Pt7Cu [Fm-3m], +0.5% uniaxial strain along [110] / DFT-PBEsol / density of states within about 0.2 eV of the Fermi level 1.202 states/eV per atom / energy relative to the unstrained cell 0.233 meV/atom / uniaxial stress, positive in tension 1.162 GPa
TaSiCSn [Pmm2] / DFT-PBE (remark: doubtful) / density of states within about 0.2 eV of the Fermi level 0.543 states/eV per atom